formula	space group	case	method	calculated band gap [eV]	measured
BaZnSbH	P3m1	-	r2SCAN	1.35	-
TlAsS₂	R3̄m	-	HSE06	0.53	TlAsS2 (lorandite, P21/c): band gap = 1.8 eV
Tc₄O₁₁F₆	P1̄	-	HSE06	3.08	-
K3BAs2	C2/c	-	r2SCAN+rVV10	1.81	-
NaAg₂SbO₄	P2/c	-	HSE06	1.97	-
Co₂Ge₃Se₃	R3̄	-	r2SCAN+rVV10	0.74	-
LaIn₂I₅	Amm2	-	HSE06+D3	1.19	-
RbKPtTe₂	Imm2	-	HSE06	1.59	-
Li5CuAs2	P-6m2	-	HSE06	0.00	-
NaSbP₂S₆	P2₁	-	HSE06	3.05	-
InGaSiO₄	P6₃	without spin polarization	r2SCAN	3.51	-
Sr₅Au₂O₈	I4/mmm	start: r²SCAN	GW (G0W0@r2SCAN)	3.39	-
Bi₂ScGaO₆	R3	-	HSE06	4.41	-
LiBiS₂	C2/m	-	HSE06	1.36	-
BiOBrCl2	C2/m	-	r2SCAN+rVV10	1.86	-
CeTiO4	P4/nbm	-	HSE06	3.16	-
TiAu2Cd	Fm-3m	-	r2SCAN	0.00	-
CsInSCl₂	Pnma	-	an optimally tuned hybrid with spin-orbit coupling	5.10	-
β-sodium tetrathioantimonate	-	-	HSE06	3.11	-
KSc₂F₇	Cmmm	-	HSE06	8.31	-
LiAg2H3S3	Cm	-	HSE06	2.66	-
ScGeS	P4/nmm	-	r2SCAN	0.00	-
Pb₃O₂(TeO₃)	Cmc2₁	-	HSE06	3.41	-
KY(CN₂)₂	R3̄m	-	HSE06	4.02	-
RbCuO	Cmcm	-	DD-r2SCANH with spin-orbit coupling	3.20	-
CsTaB₆O₁₂	R3̄	-	r2SCAN+rVV10	5.20	-
RbScP₂O₇	R3m	-	HSE06	6.46	-
BeCO₃ (beryllium carbonate)	Ama2	-	HSE06	7.81	-
TlAlO2	I-42d	-	HSE06	3.65	-
Ac₂BiSbO₂	P4̄m2	-	r2SCAN+rVV10	0.00	-
AgNO₃ (lunar caustic)	R3c	-	an optimally tuned hybrid with spin-orbit coupling	5.53	-
SrCaTi2O6	Pbcm	-	HSE06	3.87	-